LDA on r2SCAN+rVV10 geometries predicts that a free-standing (100) film of 8 cation layers cut from tetragonal (P42/nmc) ZrO2 (indexed on a 3.6 × 3.6 × 5.2 Å cell, at +1.5% biaxial strain, bare) (remark: not checked against measurements) has an energy of the equally strained crystal that it was cut from relative to the bulk monoclinic (P21/c) phase without strain of 93.0 meV per cation.